{"formula": "potassium lithium beryllium fluoride (K3Li2Be6F17)", "sg": "R3, rhombohedral", "case": "orbitals: Be F K Li", "xc": "r2SCAN+rVV10", "share of Li s at the bottom of a free layer's empty states [%]": 11}